Calculated properties

[r2SCAN meta-GGA] PuOs2Si2 [I4/mmm]: magnetization M = 1.10 μB/atom
[DFT (PBEsol)] V2Ga2O7 [C2/m]: min. optical phonon freq. at Γ (imag. as negative) = 111.9 cm-1
[DFT (PBEsol)] orthorhombic TiGdO3, (001)-oriented surface, 10.7 Å thick: nearest-neighbor distance averaged over all atoms = 2.007 Å, geometric slab thickness excluding atomic radii = 9.701 Å, shortest interatomic contact = 1.810 Å
[DFT (PBEsol)] B3PAsSb [Cm]: hole conductivity effective mass (directional harmonic mean) = 0.252 m_0, G_H = 118.9 GPa, VRH-averaged elastic modulus E = 276.0 GPa, polycrystalline Poisson's ratio ν (Hill average) = 0.160, calculated Vickers hardness (empirical relation) = 17.96 GPa